DFT results

HSE06 predicts that tetragonal FeTlAl (space group I4mm) (remark: doubtful: it includes the strain energy of another functional's geometry) has a formation energy of 0.38 eV/atom.